amorphous InGaZnO4, O atom (bonded to 1 Ga and 2 Zn; 3.23 Å from the defect) at interstitial H (charge -1; as a hydroxyl; nearest metals Zn at 2.3 Å, Ga at 2.3 Å, Ga at 2.5 Å, Ga at 2.6 Å and Zn at 2.9 Å) by r²SCAN (remark: not checked against measurements; a learned potential made the glass; it may ionize in a larger cell; metals trap two of the electrons, and in HSE06 such forms are almost never as stable as charge +1; without the cell's charged background, about 0.2 eV higher per unit of positive charge; with the core hole its sign may differ) => initial-state O 1s binding-energy shift (relative to its element's mean in the defect-free film) -0.67 eV, initial-state O 1s binding-energy shift (relative to the same atom without the defect) -0.47 eV